| compound | symmetry | system | theory | remark | classical capture barrier from the configuration-coordinate curves (hole capture at charge +5) [eV] | Marcus capture barrier (hole capture at charge +5) [eV] |
|---|---|---|---|---|---|---|
| monoclinic HfO2 | P21/c | N on O's site, on the O site with 3 Hf neighbours at a mean 2.08 Å, net spin 1 μB at charge +6 and 0 μB at charge +5, in a metastable form at charge +5 | DD-r2SCAN | it has rearranged away from the named sites; an unsure charge correction; the host also self-traps holes; such barriers missed their lab check, and real ones can be far lower | 0.14 | 0.14 |